DFT results

With SevenNet-0+D3(BJ) (machine-learned potential), we obtain for Sr<sub>2</sub>MgTeO<sub>6</sub> (C2/m) a formation energy from the elements of -2.48 eV/atom.

Calculations on Dy<sub>4</sub>Ni<sub>3</sub>Ge<sub>7</sub>P (Pmm2) with PBE yield a formation energy from the elements of -0.71 eV/atom.

Calculations on ordered Ta<sub>0.5</sub>Nb<sub>0.5</sub>VN<sub>2</sub> (Pm) with LDA (remark: doubtful: it includes the strain energy of another functional's geometry) yield a formation energy from the elements of -1.75 eV/atom.

Calculations on HfPtSe<sub>4</sub> (hafnium platinum selenide) (P2/m) with PET-OMAD-S (machine-learned potential) (remark: doubtful: it includes the strain energy of another functional's geometry) yield a formation energy from the elements of -0.77 eV/atom.